[ωB97M-V//ωB97X-D3(BJ)] gaseous ReO2F2, name: difluorodioxorhenium: change in the cation's energy on relaxing from the neutral's geometry = -0.92 eV, change in the anion's energy on relaxing from the neutral's geometry = -0.56 eV